Computed values

Within DFT (r2SCAN), Cl at the Σ3 (111)[1-10] symmetric tilt grain boundary in fcc Ir (one solute atom per 0.77 nm²) (remark: not checked against measurements) is found to have a free-surface segregation energy, ΔE$_{seg}$^FS, relative to substitutional solute in bulk Ir, with the solute where cleavage leaves it (negative = segregation favored) of -4.88 eV.